Computed values

| Compound | Space group | Functional | Remark | Relative energy taking the P2/m atomic ordering with 50% unlike-species pairs as zero [meV/atom] |
|---|---|---|---|---|
| monoclinic InBi | P2$_{1}$/m, #11 | GGA-PBEsol | doubtful | 10.81 |